Calculated properties

DFT (r2SCAN) gives Ga16Hf6Rh7 [Fm-3m, no. 225] a ρ_calc of 10.51 g/cc, a formation energy with respect to competing phases of 46 meV per atom, a cohesive energy Ec of 4.85 eV per atom and a DOS at the Fermi level of 0.47 per eV per atom.